According to LAK, rhombohedral scandium titanium aluminum oxide (ScTiAl2O6) (R3) has a total magnetic moment per atom of 0.10 μ_B/atom.
According to DFT-r2SCAN, β-MnB has a total magnetic moment per atom of 1.02 μ_B/atom. As measured, it has a saturation moment per atom of 0.96 μB (0 K).
At the DFT-PBE level, rock-salt MnO (Fm-3m) (remark: not the ground state) shows a total magnetic moment per atom of 2.39 μ_B/atom.
According to DFT-PBEsol, the (0001) surface plane of rhombohedral gadolinium oxide (Gd2O3) (R-3c) (5.0 Å thick film) has a total magnetic moment per atom of 2.80 μ_B/atom.